Simulation summary

formula & space group & theory & remark & formation energy [eV/atom] \\
\hline
Pd$_{2}$Au$_{6}$Al & C2/m & HSE06 & doubtful: it includes the strain energy of another functional's geometry & -0.28 \\